First-principles data

Task: estimate the rev-vdW-DF2 result for SiH2I2/CH-covered tetragonal WSi2(112) (Si-terminated, 6.4 CH/nm²) (1.24 nm² surface supercell) (remark: the surface itself rearranges).
Answer: longest I-Si bond length within the adsorbate 2.47 Å and Si-H bond length within the adsorbate 1.49 Å